IrCrTi2 [#123] by r²SCAN → magnitude of the Ti spin magnetic moment with spin-orbit coupling 0.32 μB, magnitude of the Cr spin magnetic moment with spin-orbit coupling 1.56 μB, net spin magnetisation including spin-orbit coupling 0.85 μB per formula unit
Ga2Ir3Mn [#65] by r²SCAN → magnitude of the Mn spin magnetic moment with spin-orbit coupling 3.87 μB
Na3OsO6H2 [#11] by r²SCAN → magnitude of the Os spin magnetic moment with spin-orbit coupling 0.35 μB
Pt5Ni2V [#55] by r²SCAN → magnitude of the V spin magnetic moment with spin-orbit coupling 0.99 μB, magnitude of the Ni spin magnetic moment with spin-orbit coupling 0.66 μB, magnitude of the Pt spin magnetic moment with spin-orbit coupling 0.13 μB, net spin magnetisation including spin-orbit coupling 0.70 μB per formula unit